Formula  Space group  Case  Functional  Effective nonlinear optical coefficient at 1064 nm maximized over phase-matching directions [pm/V]  Phase-matched figure of merit d_eff²/n³ at 1064 nm [pm²/V²]  Powder SHG coefficient at 1064 nm [pm/V]  Largest second-harmonic d coefficient for all-parallel polarisations at a fundamental wavelength of 1064 nm [pm/V]
Pb2CO3F2  Cm  wavelength: 1064  at 1064 nm, r2SCAN carried to HSE06's gap by Miller's rule  2.17  0.77  1.86  3.46
AlLiSi2S6  Fdd2  wavelength: 1064  at 1064 nm, r2SCAN carried to HSE06's gap by Miller's rule  2.27  0.62  3.08  5.49
SrGeN2  I-42d  wavelength: 1064  at 1064 nm, r2SCAN carried to HSE06's gap by Miller's rule  8.19  5.733  8.36  11.42
CsSnH3  Cm  wavelength: 1064  at 1064 nm, r2SCAN carried to HSE06's gap by Miller's rule  0.00  0.00  3.09  5.36